NiGa intermetallic [P2_13, No. 198] by GGA-PBEsol -> average linear CTE at 300 K from full quasi-harmonic PBEsol calculations 13.5 ×10⁻⁶ K⁻¹, PBEsol thermal expansion mode cancellation ratio −α_neg/α_pos at 300 K 0.0 %, bulk modulus at 0 K times the square of the mean linear thermal expansion coefficient at 300 K (PBEsol) 25.7 J/(m³ K²); vs experimental value: NiGa (Pm-3m): linear thermal expansion coefficient 15.7 10⁻⁶/K (293 K, provisional recommended values)
CuGaGe2P4 [I-4] by GGA-PBEsol -> average linear CTE at 300 K from full quasi-harmonic PBEsol calculations 6.0 ×10⁻⁶ K⁻¹, PBEsol thermal expansion mode cancellation ratio −α_neg/α_pos at 300 K 10 %
NaPd2In intermetallic [I4/mmm, No. 139] by GGA-PBEsol -> average linear CTE at 300 K from full quasi-harmonic PBEsol calculations 20.2 ×10⁻⁶ K⁻¹, proportion of the positive thermal expansion contribution cancelled by negative-Grüneisen phonons at 300 K in PBEsol 0.0 %
copper selenide CuSe [F-43m, No. 216] by PBEsol, fully quasi-harmonic -> average linear CTE at 300 K from full quasi-harmonic PBEsol calculations 5.0 ×10⁻⁶ K⁻¹
LiMgGa4 intermetallic [P-6m2, No. 187] by PBEsol, fully quasi-harmonic -> average linear CTE at 300 K from full quasi-harmonic PBEsol calculations 24.0 ×10⁻⁶ K⁻¹
magnesium hafnium hydride MgHfH4 [R-3m, No. 166] by PBEsol, fully quasi-harmonic -> average linear CTE at 300 K from full quasi-harmonic PBEsol calculations 11.1 ×10⁻⁶ K⁻¹
PrIr2Si2 [P4/nmm] by PBEsol, fully quasi-harmonic -> average linear CTE at 300 K from full quasi-harmonic PBEsol calculations 7.2 ×10⁻⁶ K⁻¹
B2 NdZn by PBEsol, fully quasi-harmonic -> average linear CTE at 300 K from full quasi-harmonic PBEsol calculations 14.2 ×10⁻⁶ K⁻¹
praseodymium iridium boride PrIr2B2 [Fddd, No. 70] by PBEsol, fully quasi-harmonic -> average linear CTE at 300 K from full quasi-harmonic PBEsol calculations 5.8 ×10⁻⁶ K⁻¹
PrPdIn5 [P4/mmm] by GGA-PBEsol -> average linear CTE at 300 K from full quasi-harmonic PBEsol calculations 16.7 ×10⁻⁶ K⁻¹, PBEsol thermal expansion mode cancellation ratio −α_neg/α_pos at 300 K 0.0 %
hexagonal ZrP [P63/mmc] by PBEsol, fully quasi-harmonic -> average linear CTE at 300 K from full quasi-harmonic PBEsol calculations 7.2 ×10⁻⁶ K⁻¹
La4Pt3 intermetallic [I-43d, No. 220] by GGA-PBEsol -> average linear CTE at 300 K from full quasi-harmonic PBEsol calculations 13.5 ×10⁻⁶ K⁻¹, proportion of the positive thermal expansion contribution cancelled by negative-Grüneisen phonons at 300 K in PBEsol 0.0 %
hexagonal TiB2 by PBEsol, fully quasi-harmonic -> average linear CTE at 300 K from full quasi-harmonic PBEsol calculations 4.9 ×10⁻⁶ K⁻¹; vs experimental value: linear thermal expansion coefficient 8.1 10⁻⁶/K (commercial ceramic)
vanadium iron phosphide VFeP [Pnma, No. 62] by GGA-PBEsol -> average linear CTE at 300 K from full quasi-harmonic PBEsol calculations 7.5 ×10⁻⁶ K⁻¹, PBEsol thermal expansion mode cancellation ratio −α_neg/α_pos at 300 K 0.0 %
NaCl-type TbAs by GGA-PBEsol -> average linear CTE at 300 K from full quasi-harmonic PBEsol calculations 10.2 ×10⁻⁶ K⁻¹, PBEsol thermal expansion mode cancellation ratio −α_neg/α_pos at 300 K 0.0 %
LaPdSb [P63mc] by GGA-PBEsol -> average linear CTE at 300 K from full quasi-harmonic PBEsol calculations 11.2 ×10⁻⁶ K⁻¹, PBEsol thermal expansion mode cancellation ratio −α_neg/α_pos at 300 K 18 %